## wurtzite AlN with 4.17% Zn and 4.17% Ge on the cation sublattice, zero pressure, single Al$_{44}$Zn$_2$Ge$_2$N$_{48}$ SQS realization, uniform (no nucleation or domain walls) switching through the layered hexagonal structure
r2SCAN+rVV10 results
remark: not checked against measurements
switching barrier E$_b$: 255.2 meV per formula unit
energy of the polarization-reversed state with respect to the starting state, for a fixed dopant arrangement: 1.8 meV per formula unit
spontaneous polarisation along c, taken as half the switched charge: 135.4 μC/cm²

## polar orthorhombic ZrO$_2$ (space group 29) with cation-site Ga at 6.25% and compensating O vacancies on 1.56% of the O sublattice, ε = 0% (biaxial), (111) film, Zr$_{30}$Ga$_2$O$_{63}$ SQS supercell, uniform P reversal, oxygen moving across the cation planes via a Pbcm structure
LDA results
remark: not checked against measurements
switching barrier E$_b$: 125.9 meV per formula unit
energy of the polarization-reversed state with respect to the starting state, for a fixed dopant arrangement: 9.6 meV per formula unit
spontaneous polarisation along c, taken as half the switched charge: 71.2 μC/cm²

## polar o-phase ZrO$_2$ (Pca21, No. 29) with anion-site fractions of 3.12% N and 3.12% F, lowest unconstrained ferroelectric switching pathway identified for 32 f.u., Zr$_{32}$O$_{60}$N$_2$F$_2$ supercell, zero external stress
GGA-PBEsol results
remark: not checked against measurements; its saddle is one of uniform reversal
switching barrier E$_b$: 42.0 meV per formula unit

## polar orthorhombic HfO$_2$ (space group 29) with cation-site Y at 6.25% and compensating O vacancies on 1.56% of the O sublattice, (001) thin film, -1% epitaxial strain, one Hf$_{30}$Y$_2$O$_{63}$ SQS supercell, lowest unconstrained path found for ferroelectric switching of 32 f.u.
LDA results
remark: not checked against measurements; the path passes a structure below both polar states
switching barrier E$_b$: 33.3 meV per formula unit

## polar orthorhombic Hf$_{0.5}$Zr$_{0.5}$O$_2$ (space group 29) with cation-site Be at 3.12% and compensating O vacancies on 1.56% of the O sublattice, (001) thin film, +2% epitaxial strain, one Zr$_{16}$Hf$_{15}$BeO$_{63}$ SQS supercell, lowest unconstrained path found for ferroelectric switching of 32 f.u.
r2SCAN+rVV10 results
remark: not checked against measurements; the path passes a structure below both polar states
switching barrier E$_b$: 15.2 meV per formula unit

## ferroelectric orthorhombic Hf$_{0.5}$Zr$_{0.5}$O$_2$ (space group Pca21) with 6.25% of the anion sites occupied by S, stress-free, one Hf$_{16}$Zr$_{16}$O$_{60}$S$_4$ SQS, most favourable unconstrained ferroelectric reversal path identified in a cell of 32 f.u.
HSE06 on r2SCAN+rVV10 geometries results
remark: not checked against measurements; the path passes a structure below both polar states
switching barrier E$_b$: 22.6 meV per formula unit

## wurtzite AlN with Zr on 6.25% of the cation sites and compensating vacancies on 2.08% of the cation sites, (0001) film at +2% biaxial strain, one quasi-random Al44Zr3N48 cell, lowest unconstrained path found for polarization reversal in 48 formula units
r²SCAN results
remark: not checked against measurements
switching barrier E$_b$: 64.0 meV per formula unit

## polar orthorhombic (Pca21) Hf0.5Zr0.5O2, (101) film at 0% biaxial strain, one quasi-random Hf16Zr16O64 cell, uniform polarization reversal with the polar and spacer layers swapping roles
r2SCAN+rVV10 results
remark: not checked against measurements; another path to the same state is lower
switching barrier E$_b$: 76.2 meV per formula unit

## polar orthorhombic Hf$_{0.5}$Zr$_{0.5}$O$_2$ (space group 29) with cation-site Ba at 3.12% and compensating O vacancies on 1.56% of the O sublattice, (001) epitaxial film, biaxial strain of -2%, alloy modelled by one Zr$_{16}$Hf$_{15}$BaO$_{63}$ SQS, spatially uniform switching where the spacer layers turn polar and the polar layers turn into spacers
HSE06 on r2SCAN+rVV10 geometries results
remark: not checked against measurements
switching barrier E$_b$: 71.9 meV per formula unit

## wurtzite-structure GaN with 16.7% of its cation sites occupied by In, film orientation (0001), biaxial strain -1%, one Ga$_{40}$In$_8$N$_{48}$ SQS, switching path: uniform, via layered hexagonal
HSE06 on r2SCAN+rVV10 geometries results
remark: not checked against measurements
switching barrier E$_b$: 596.6 meV per formula unit

## polar orthorhombic (Pca21) HfO2 with Sr on 3.12% of the cation sites and Mo on 3.12% of the cation sites, stress-free, one quasi-random Hf30SrMoO64 cell, uniform polarization reversal through the tetragonal structure
LDA results
remark: not checked against measurements
switching barrier E$_b$: 54.9 meV per formula unit
energy of the polarization-reversed state with respect to the starting state, for a fixed dopant arrangement: -6.5 meV per formula unit
spontaneous polarisation along c, taken as half the switched charge: 56.2 μC/cm²

## wurtzite-structure ZnO with 25% of its cation sites occupied by Ca, (0001) thin film, -3% epitaxial strain, one Zn$_{36}$Ca$_{12}$O$_{48}$ SQS supercell, lowest unconstrained path found for ferroelectric switching of 48 f.u.
r²SCAN results
remark: not checked against measurements
switching barrier E$_b$: 48.2 meV per formula unit

## wurtzite GaN with Zn on 8.33% of the cation sites and Ge on 8.33% of the cation sites, stress-free, one quasi-random Ga40Zn4Ge4N48 cell, uniform polarization reversal through the layered hexagonal structure
GGA-PBEsol results
remark: not checked against measurements
switching barrier E$_b$: 431.2 meV per formula unit
energy of the polarization-reversed state with respect to the starting state, for a fixed dopant arrangement: 0.9 meV per formula unit
spontaneous polarisation along c, taken as half the switched charge: 133.8 μC/cm²

## wurtzite Al$_{0.75}$Sc$_{0.25}$N with 4.17% Ca and 4.17% Hf on the cation sublattice, zero pressure, single Al$_{32}$Sc$_{12}$Hf$_2$Ca$_2$N$_{48}$ SQS realization, uniform (no nucleation or domain walls) switching through the layered hexagonal structure
HSE06 on r2SCAN+rVV10 geometries results
remark: not checked against measurements
switching barrier E$_b$: 99.2 meV per formula unit

## polar orthorhombic (Pca21) ZrO2 with Nd on 6.25% of the cation sites and compensating vacancies on 1.56% of the O sites, (111) film at 0% biaxial strain, one quasi-random Zr30Nd2O63 cell, uniform polarization reversal with oxygen crossing the cation planes, through Pbcm
LDA results
remark: not checked against measurements
switching barrier E$_b$: 127.8 meV per formula unit
energy of the polarization-reversed state with respect to the starting state, for a fixed dopant arrangement: 3.5 meV per formula unit
spontaneous polarisation along c, taken as half the switched charge: 66.0 μC/cm²

## polar orthorhombic (Pca21) HfO2 with Al on 3.12% of the cation sites and V on 3.12% of the cation sites, stress-free, one quasi-random Hf30AlVO64 cell, uniform polarization reversal through the tetragonal structure
r²SCAN results
remark: not checked against measurements; the tetragonal structure is distorted
switching barrier E$_b$: 45.5 meV per formula unit
energy of the polarization-reversed state with respect to the starting state, for a fixed dopant arrangement: 2.0 meV per formula unit
spontaneous polarisation along c, taken as half the switched charge: 45.0 μC/cm²